{"compound": "tetragonal HfO2:Sc,Nb (P42/nmc, 3.12% Sc and 3.12% Nb relative to all cations)", "system": "0 GPa, Hf30ScNbO64 quasirandom supercell, single configuration", "method": "r2SCAN+rVV10", "effective coordination number of O": 3.2, "mean bond length of O [Å]": 2.130}
{"compound": "Ti-doped monoclinic Hf0.5Zr0.5O2 (P21/c) with 9.38% of cation sites substituted", "system": "0 GPa, Zr15Hf14Ti3O64 quasirandom supercell, single configuration", "method": "r2SCAN+rVV10", "effective coordination number of O": 3.4, "mean bond length of O [Å]": 2.119}
{"compound": "Be/O co-substituted B1-GaN (Be on 2.08% of cation sites, O on 2.08% of anion sites)", "system": "0 GPa, Ga47BeN47O quasirandom supercell, single configuration", "method": "r2SCAN+rVV10", "effective coordination number of O": 5.1, "mean bond length of O [Å]": 2.113}
{"compound": "tetragonal (P42/nmc) HfO2 with Gd on 12.5% of the cation sites, Ge on 6.25% of the cation sites and compensating vacancies on 3.12% of the O sites", "system": "stress-free, one quasi-random Hf26Gd4Ge2O62 cell", "method": "r2SCAN+rVV10", "remark": "the tetragonal cell is distorted, and is tetragonal only on average", "effective coordination number of O": 3.1, "mean bond length of O [Å]": 2.110}
{"compound": "tetragonal (P42/nmc) Hf0.5Zr0.5O2 with Ge on 6.25% of the cation sites", "system": "clamped to the polar phase's (111) plane at -2% biaxial strain, in its own lowest orientation, one quasi-random Hf15Zr15Ge2O64 cell", "method": "r2SCAN+rVV10", "remark": "the tetragonal cell is distorted, and is tetragonal only on average", "effective coordination number of O": 3.1, "mean bond length of O [Å]": 2.095}
{"compound": "Hf-substituted wurtzite Zn0.67Mg0.33O (cation-site fraction 2.08%) with compensating cation vacancies (cation-site fraction 2.08%)", "system": "0 GPa, Zn30Mg16HfO48 quasirandom supercell, single configuration", "method": "r2SCAN+rVV10", "effective coordination number of O": 3.9, "mean bond length of O [Å]": 1.970}
{"compound": "polar Pca2₁ HfO2 with cation-site fractions of 6.25% Y and 6.25% Nb", "system": "(001)-oriented film at 0% biaxial strain, single Hf28Y2Nb2O64 special quasirandom structure", "method": "r2SCAN+rVV10", "effective coordination number of O": 3.4, "mean bond length of O [Å]": 2.128}
{"compound": "polar orthorhombic (Pca21) Hf0.5Zr0.5O2 with Gd on 6.25% of the cation sites and compensating vacancies on 1.56% of the O sites", "system": "clamped to the polar phase's (001) plane at -3% biaxial strain, in its own lowest orientation, one quasi-random Hf15Zr15Gd2O63 cell", "method": "r2SCAN+rVV10", "effective coordination number of O": 3.4, "mean bond length of O [Å]": 2.131}
{"compound": "polar orthorhombic (Pca21) Hf0.5Zr0.5O2 with Ge on 6.25% of the cation sites and uncompensated vacancies on 1.56% of the O sites", "system": "stress-free, one quasi-random Hf15Zr15Ge2O63 cell", "method": "r2SCAN+rVV10", "effective coordination number of O": 3.3, "mean bond length of O [Å]": 2.118}
{"compound": "antipolar orthorhombic (Pbca) HfO2 with Y on 6.25% of the cation sites and Nb on 6.25% of the cation sites", "system": "stress-free, one quasi-random Hf28Y2Nb2O64 cell", "method": "r2SCAN+rVV10", "effective coordination number of O": 3.4, "mean bond length of O [Å]": 2.130}
{"compound": "monoclinic (P21/c) HfO2 with Al on 6.25% and Ti on 3.12% of cation sites and compensating vacancies on 1.56% of O sites", "system": "0 GPa, Hf29Al2TiO63 quasirandom supercell, single configuration", "method": "r2SCAN+rVV10", "effective coordination number of O": 3.3, "mean bond length of O [Å]": 2.098}
{"compound": "Hf0.5Zr0.5O2 in the antipolar Pbca structure with a cation-site Ce doping level of 6.25%", "system": "polar-phase (001) in-plane lattice, ε_∥ = +1%, this phase in its lowest-energy epitaxial orientation, single quasirandom Hf15Zr15Ce2O64 supercell", "method": "r2SCAN+rVV10", "effective coordination number of O": 3.4, "mean bond length of O [Å]": 2.154}
{"compound": "polar orthorhombic (Pca21) HfO2 with Al on 6.25% of the cation sites, Si on 3.12% of the cation sites and compensating vacancies on 1.56% of the O sites", "system": "stress-free, one quasi-random Hf29Al2SiO63 cell", "method": "r2SCAN+rVV10", "effective coordination number of O": 3.2, "mean bond length of O [Å]": 2.084}
{"compound": "zinc blende Al0.83Sc0.17N with O on 12.5% of the anion sites and compensating vacancies on 4.17% of the cation sites", "system": "stress-free, one quasi-random Al38Sc8N42O6 cell", "method": "r2SCAN+rVV10", "effective coordination number of O": 2.7, "mean bond length of O [Å]": 1.848}
{"compound": "antipolar orthorhombic (Pbca) Hf0.5Zr0.5O2 with Ga on 6.25% of the cation sites and compensating vacancies on 1.56% of the O sites", "system": "clamped to the polar phase's (001) plane at +2% biaxial strain, in its own lowest orientation, one quasi-random Hf15Zr15Ga2O63 cell", "method": "r2SCAN+rVV10", "effective coordination number of O": 3.4, "mean bond length of O [Å]": 2.138}
{"compound": "t-Hf0.5Zr0.5O2:Sr (P42/nmc) with 6.25% Sr on the cation sublattice and 3.12% charge-compensating V_O on the O sublattice", "system": "polar-phase (111) in-plane lattice, ε_∥ = 0%, this phase in its lowest-energy epitaxial orientation, single quasirandom Hf15Zr15Sr2O62 supercell", "method": "r2SCAN+rVV10", "remark": "the tetragonal cell is distorted, and is tetragonal only on average", "effective coordination number of O": 3.4, "mean bond length of O [Å]": 2.151}